Simulation summary

r2SCAN predicts that GeSi5 (space group I-4m2) has a calculated smallest direct gap of 0.794 eV.
HSE06 gives Hf$_{3}$ZrN$_{4}$ (space group Pm$\bar{3}$m, cubic) a calculated band gap of 0.00 eV.
RPBE gives cubic SrTiO3 (space group Pm-3m) (-1.5% biaxial strain in the (111) plane) (remark: doubtful) a hole mass (harmonic mean over directions) of 1.173 m_e.
MACE-MPA-0+D3(BJ) (machine-learned potential) gives Mg$_{3}$Pb$_{3}$Zn$_{2}$S$_{8}$ (space group C2/m, monoclinic) a formation energy of -0.93 eV per atom.
PBE gives BaNi$_{2}$As$_{2}$ (space group C2/m, monoclinic) a formation energy of -0.64 eV per atom.
PBE gives a free-standing 2D crystal of Ti$_{2}$Sn$_{2}$S$_{7}$Se (uniaxial strain ε$_{xx}$ = +3.2%, x ∥ shortest lattice vector) a calculated band gap of 0.00 eV.
PBE predicts that KCrO2 (space group C2/m) has a calculated band gap of 1.60 eV.
PET-OMat-S (machine-learned potential) predicts that Sc$_{3}$AlGe (space group Pm$\bar{3}$m, cubic) has a longitudinal speed of sound in a polycrystal of 6.011 km/s, a transverse speed of sound in a polycrystal of 3.527 km/s and an elastic Debye temperature of 396.1 K.